| Compound | Symmetry | System | observed | Method | Remark | Result |
|---|---|---|---|---|---|---|
| TaNb<sub>5</sub>N<sub>6</sub> | P-6m2, No. 187 | titanium dopant on a niobium site (TiNb) (site 2 of 3), 6.67% Ti doping | - | PBEsol | - | density of states within about 0.4 eV of the Fermi energy 0.217 states/eV per atom |
| CoNiSi<sub>4</sub> | - | (11-20) surface slab, parent-cubic {110} orientation, thickness of about 9 Å, with replacement of the outermost cobalt by iridium | - | r²SCAN | - | work function Φ 5.04 eV |
| MnFe | P4/mmm, No. 123 | - | - | PBE | doubtful: it includes the strain energy of another functional's geometry | enthalpy of formation 0.08 eV per atom |
| WGeSi | Cm, No. 8 | - | - | PBEsol | - | density of states within about 0.4 eV of the Fermi energy 0.194 states/eV per atom |
| Cr3B4 | Immm | (100) surface, 7.3 Å film | - | PBE | doubtful | average nearest-neighbor distance 1.905 Å; film thickness measured between the outermost atomic centers 6.036 Å; shortest interatomic distance 1.713 Å |
| ZrHfO<sub>4</sub> | I-4m2, No. 119 | aluminum dopant on a hafnium site (AlHf), 1 out of 5 | - | PBE | - | total spin magnetic moment of the cell 1 μ_B; highest spin moment of any atom 0.176 μ_B |
| Al<sub>2</sub>PAs | Pmn2<sub>1</sub>, No. 31 | - | - | PET-OMAD-S (machine-learned potential) | - | G<sub>Hill</sub> 38.83 GPa; Young's modulus E in the Hill approximation 99.41 GPa; polycrystalline Poisson's ratio ν (Hill average) 0.280; theoretical Vickers hardness (H<sub>v</sub>, empirical model) 5.864 GPa; polycrystalline longitudinal sound velocity 6.435 km s⁻¹; polycrystalline shear wave velocity 3.557 km s⁻¹ |
| CsLiBr2 | P4/nmm | (100) surface, 7.8 Å film | - | PBE+D3 | - | VBM depth below vacuum 5.85 eV |
| In<sub>3</sub>GaSe<sub>3</sub>S | P3m1, No. 156 | - | - | r2SCAN+D4 | - | calculated width of the largest electronic gap close to E<sub>F</sub> 0.893 eV; calculated HOMO-LUMO gap 0.893 eV |
| Ni4GeSi | Pmn21 | (010) surface, 15.0 Å film | - | PBEsol | - | work function Φ 4.70 eV |
| AuMn | Pm-3m, No. 221 | - | AuMn (body-centred tetragonal, c/a < 1, P4/mmm): ordered moment = 4.2 μB (for Mn) | PBE+rVV10L | - | density of states within about 0.4 eV of the Fermi energy 0.593 states/eV per atom; highest spin moment of any atom 3.754 μ_B |
| InGaS<sub>2</sub> | R3m, No. 160 | - | - | PBE+D3(BJ) | - | cell volume per atom 23.6 Å3/atom |
| BST 50/50 | Cm, No. 8 | neutral vacant oxygen site (VO) (site 2 of 4), cell size N<sub>atoms</sub> = 30 | - | PBE | - | total spin magnetic moment of the cell 0.000 μ_B; highest spin moment of any atom 0.000 μ_B |
| Cd3 S1 Se1 Te1 | Cm, #8 | (010) facet, 8.8 Å thick | - | HSE06 | - | calculated band gap 2.31 eV |
| WRuO<sub>4</sub> | Cmmm, No. 65 | - | - | PBEsol | - | a-axis length 6.767 Å; b-axis length 6.843 Å; lattice parameter c 2.784 Å; theoretical density 8.987 g/cm^3; average nearest-neighbor distance 1.959 Å; shortest interatomic distance 1.927 Å |
| In<sub>2</sub>Ga<sub>2</sub>AlAs<sub>3</sub>P<sub>2</sub> | Cm, No. 8 | - | - | SevenNet-l3i5 (machine-learned potential) | - | bulk modulus 59 GPa |
| lead(II) selenide | Cmcm, No. 63 | two-dimensional (2D) nanosheet, 1-layer-thick film | - | HSE06@PBE | doubtful: the k-points may have missed a band edge, or a crossing of bands | VBM depth below vacuum 4.80 eV |
| wurtzite AlAs | P63mc | (10-10) surface, 13.8 Å film | AlAs (F-43m): ionisation energy = 6 eV | LDA | - | VBM depth below vacuum 5.51 eV |
| InGa<sub>2</sub>P<sub>2</sub>As(1 0 0) surface | Imm2, No. 44 | 8.1 Å thick | - | PBE | - | VBM depth below vacuum 5.13 eV |
| LaAsTe | Pnma | neutral La interstitial, 24-atom cell, from the pure elements | - | PET-MAD-S 1.6 (machine-learned potential) | - | E<sub>form</sub> 1.66 eV |
| TaNb2BiO10 | Amm2 | Hf substituting for Nb (site 1 of 2), 1 in 4 | - | PBE | - | a-axis length 7.359 Å; b-axis length 7.341 Å; lattice parameter c 9.754 Å; doped-site bond distance d<sub>avg</sub>, averaged over the 5 nearest neighbours 2.012 Å; relative change in volume per atom 3.998 % |
| β-tin(IV) nitride | - | - | - | r²SCAN | - | cell volume per atom 16.7 Å3/atom |
| GaAlN<sub>2</sub> | - | (110) surface slab, parent-cubic {100} orientation, thickness of about 8 Å, with replacement of the outermost aluminum by boron | - | LDA | - | work function Φ 5.43 eV |
| quartz-type germanium oxide(0001) surface | - | 7.6 Å thick | - | r²SCAN | - | E<sub>vac</sub> − E<sub>CBM</sub> 5.20 eV |
| HfZrSnS<sub>6</sub> | P3m1, No. 156 | bismuth dopant on a zirconium site (BiZr), 1 out of 4 | - | PBE | doubtful: it includes the strain energy of another functional's geometry | substitutional energy 5.45 eV |
| Nb<sub>2</sub>CAl | R-3m, No. 166 | gallium dopant on an aluminum site (GaAl), 25% Ga doping | - | r²SCAN | - | a-axis length 3.122 Å; lattice parameter c 20.96 Å; doped-site bond distance d<sub>avg</sub>, averaged over the 12 nearest neighbours 3.012 Å; relative change in volume per atom -0.336 % |
| Co<sub>2</sub>Cu<sub>2</sub>In<sub>3</sub>Al<sub>3</sub> | Pm, No. 6 | - | - | PBE | - | theoretical density 6.741 g/cm^3; average nearest-neighbor distance 2.515 Å; a-axis length 5.173 Å; b-axis length 4.227 Å; lattice parameter c 7.552 Å; β (conventional cell) 90.46 ° |
| RbF | Fm-3m | - | band gap = 10.4 eV | HSE06@PBE | - | calculated lowest direct bandgap 8.375 eV |
| CaCo<sub>2</sub>As<sub>2</sub> | - | (101) surface slab, ~11 Å thick, indexed on the ordered crystal's axes | - | rVV10 | - | work function Φ 4.67 eV |
| S1 Sb2 Se1 Te1 | P2/m, #10 | Hg<sub>Sb</sub> (next to 2 S, 1 Se and 3 Te), doped with 25% mercury | - | PBE+D3(BJ) | - | a-axis length 6.874 Å; b-axis length 4.041 Å; lattice parameter c 9.677 Å; doped-site bond distance d<sub>avg</sub>, averaged over the 6 nearest neighbours 2.984 Å; relative change in volume per atom -2.472 % |
| Mn9Cu3CN2 | P-3m1 | - | - | PBE | doubtful: it includes the strain energy of another functional's geometry | Mn<sub>3</sub>CuN–Mn<sub>3</sub>CuC mixing energy (Pm-3m endmembers as reference) -5.170 meV per atom |
| LuSc2F9 | Cmmm | - | - | PBE | - | calculated width of the largest electronic gap close to E<sub>F</sub> 5.470 eV; calculated HOMO-LUMO gap 5.470 eV |